Calculated properties

Formula & System & Functional & Remark & Result \\
\hline
the reaction Co(CH3CH(CH3)NCHCNCH(CH3)CH3)* → Co* + CH3CH(CH3)NCHCNCH(CH3)CH3* on Co/Si-terminated CoSi2(110) & - & RPBE//rev-vdW-DF2 & this method puts whole depositions too far uphill & ΔrE for separately adsorbed species -0.58 eV \\
amorphous LaAlO3 & reaction La-O + H2 → La-H + H-O of one molecule with one La-O bond, at one 2.4 Å bond picked for a low transition state, with the attacked La bonded to 7 O, and the leaving O to 1 Al and 2 La at angles of 102° and 125° to the bond & rev-vdW-DF2 on r2SCAN+rVV10 geometries & the same calculation in r2SCAN+rVV10 missed its lab check on reaction energies; a learned potential made the glass; other bonds change too; the search is unsure in glasses with a metal & reaction energy relative to the gas-phase molecule and the pristine glass (negative = exothermic) 0.16 eV \\